DFT results

* TiSn$_{2}$S$_{2}$Se$_{4}$ (P3m1), under uniaxial strain of +2% in the [11$\bar{2}$0] direction: CHGNet 0.3.0+D3(BJ) (machine-learned potential) average volume per atom 22.4 A^3/atom
* Li$_{4}$Co$_{3}$NiO$_{8}$ (R$\bar{3}$m): PBE+U formation energy per atom -1.71 eV/atom
* Hf$_{3}$VSe$_{8}$, 2D sheet: DFT (PBE) (remark: doubtful: the average over energy may be far from the value at the Fermi level itself, and can even change the other way) DOS within ~0.2 eV of E$_{F}$ 0.476 states/eV per atom
* NaLiTa$_{2}$O$_{6}$ (R3): MACE-MPA-0 (machine-learned potential) lowest zone-center optical phonon frequency (negative if imaginary) 122.6 cm^-1
* Ga$_{8}$P$_{5}$As$_{2}$Sb (R3m): DFT (r2SCAN) (remark: doubtful: it includes the strain energy of another functional's geometry) formation energy per atom -0.43 eV/atom
* skutterudite KCo$_{4}$Sb$_{12}$: DFT (PBE) average volume per atom 22.9 A^3/atom
* In$_{2}$Ga$_{3}$PSb$_{4}$ (R3m), -2% (10$\bar{1}$0) biaxial strain: WC strain energy 7.165 meV/atom, average of the two in-plane principal stresses (tension taken as positive) -1.969 GPa
* Y$_{3}$Sc$_{2}$InN$_{6}$ (Pm), +1.8% shear deformation between [100] and [010]: DFT (PBEsol) hole effective mass m$_{h}$* harmonically averaged over directions 0.433 m_e, strain energy 1.637 meV/atom, τ 2.241 GPa